Calculated properties

the study of a defect in HSE06 (with r²SCAN's lattice and size correction) predicts that a sulfur dopant on an arsenic site (S_As) in ordered Mg₀.₅Zn₀.₅AlAsTe (No. 26) has a S donor level below the conduction band minimum (HSE06) of 0.27 eV, a defect acceptor charge transition level (CTL) relative to EV from the HSE06 hybrid functional of 1.96 eV and a HSE06 trap depth of the deepest defect level, relative to the nearest band edge of 0.27 eV.